Simulation summary

1. amorphous InGaO_x (In/Ga = 1/5), Ga atom (neighbours O at 1.91, 1.96, 1.98 and 2.05 Å; H at 1.58 Å; nearest metal Ga at 2.91 Å; 1.58 Å from the defect) at an O vacancy with one H 2.2 Å away (charge -1; as H on metal; the missing O was bonded to 3 Ga; the metals nearest to the vacant site are Ga at 1.5 Å, Ga at 1.6 Å, Ga at 2.2 Å, In at 3.2 Å and Ga at 3.4 Å): LAK on r²SCAN geometries (remark: such values missed their lab check; a learned potential made the glass; metals trap two of the electrons, and in HSE06 such forms are almost never as stable as charge +1) C_Q (e²qQ/h) of ⁷¹Ga -26.3 MHz, asymmetry η<sub>Q</sub> of the quadrupole coupling tensor 0.54
2. amorphous GaZnO_x (Ga/Zn = 1/2), Ga atom (bonded to 4 O at 1.84 to 1.86 Å), pristine, quenched model 4: LAK on r²SCAN geometries (remark: such values missed their lab check; a learned potential made the glass) C_Q (e²qQ/h) of ⁷¹Ga 10.2 MHz
3. amorphous InGaO_x (In/Ga = 1/2), Ga atom (bonded to 4 O at 1.84 to 1.90 Å), pristine, quenched model 7: LAK on r²SCAN geometries (remark: such values missed their lab check; a learned potential made the glass) C_Q (e²qQ/h) of ⁷¹Ga -15.3 MHz
4. a-InGaZnO (In:Ga:Zn = 1:4:1), Ga atom (bonded to 5 O; 3.70 Å from the defect) at interstitial H (charge +1; as a hydroxyl; nearest metals Ga at 2.4 Å, Zn at 2.5 Å, Ga at 3.1 Å, Ga at 3.2 Å and Ga at 3.3 Å): r2SCAN (remark: such values missed their lab check; a learned potential made the glass; includes a lasting rearrangement of the glass) C_Q (e²qQ/h) of ⁷¹Ga -7.3 MHz, asymmetry η<sub>Q</sub> of the quadrupole coupling tensor 0.67
5. amorphous GaZnO_x (Ga/Zn = 5/1), Ga atom (bonded to 4 O; 2.53 Å from the defect) at interstitial H (charge +1; as a hydroxyl; nearest metals Ga at 2.5 Å, Ga at 2.6 Å, Ga at 3.1 Å, Ga at 3.4 Å and Ga at 3.5 Å): r2SCAN (remark: such values missed their lab check; a learned potential made the glass) C_Q (e²qQ/h) of ⁷¹Ga -18.8 MHz, asymmetry η<sub>Q</sub> of the quadrupole coupling tensor 0.83
6. amorphous In-Ga-Zn oxide (In:Ga:Zn = 3:2:1), Ga atom (neighbours O at 1.84, 1.87, 1.87 and 1.92 Å; nearest metal In at 3.17 Å; 2.46 Å from the defect) at interstitial H (charge +1; as a hydroxyl; nearest metals Zn at 2.4 Å, Ga at 2.5 Å, Zn at 2.5 Å, In at 2.9 Å and In at 3.1 Å): r2SCAN (remark: such values missed their lab check; a learned potential made the glass) C_Q (e²qQ/h) of ⁷¹Ga 14.8 MHz, asymmetry η<sub>Q</sub> of the quadrupole coupling tensor 0.48
7. amorphous GaZnO_x (Ga/Zn = 1/1), Ga atom (bonded to 4 O; 3.81 Å from the defect) at an O vacancy holding one H (charge -1; as H on metal; the missing O was bonded to 1 Ga and 3 Zn; nearest metals Zn at 1.7 Å, Ga at 1.7 Å, Zn at 1.8 Å, Zn at 2.1 Å and Zn at 3.7 Å): HSE06 on r²SCAN geometries (remark: such values missed their lab check; a learned potential made the glass; it may ionize in a larger cell; metals trap two of the electrons) C_Q (e²qQ/h) of ⁷¹Ga -11.7 MHz
8. a-InGaZnO (In:Ga:Zn = 3:1:1), Ga atom (bonded to 5 O; 3.26 Å from the defect) at interstitial H (charge -1; as a hydroxyl; nearest metals Ga at 2.5 Å, In at 2.6 Å, In at 2.6 Å, Ga at 2.6 Å and In at 3.1 Å): LAK on r²SCAN geometries (remark: such values missed their lab check; a learned potential made the glass; metals trap two of the electrons, and in HSE06 such forms are almost never as stable as charge +1) C_Q (e²qQ/h) of ⁷¹Ga -23.8 MHz